* trigonal Co8MoTa3 [#156]: GGA-PBE (remark: doubtful: it includes the strain energy of another functional's geometry) E_form -0.12 eV/atom
* rhombohedral Cd2KO3Rb [#166]: r²SCAN E_form -0.87 eV/atom